Simulation summary

Task: estimate the r2SCAN on r2SCAN+rVV10 geometries result for a surface Cu atom (bonded to 7 Cu, and to Si of the adsorbate; level with the adsorbate-free surface's top heavy atom) beside the adsorbed product of the step SiH4 → SiH3* + H* on adsorbate-free Cu (110) facet (θ = 0.93 nm⁻²) (remark: the product may have lower forms).
Answer: ground-state q_Bader(Cu) 0.01 e and final-state partial charge on Cu from Bader analysis, including the charge of the core hole 0.46 e

Q: What does r2SCAN meta-GGA give for a copper–magnesium defect pair (Cu_{i}–Mg_{Hf}) in monoclinic HfO2 (space group #14) (charge -1, atom: Cu with 5 O at 2.04 to 2.16 Å, 1 Mg at 2.41 Å and 1 Hf at 2.70 Å, part of the defect)?
A: The Cu Bader charge q (ground state) is 0.65 e.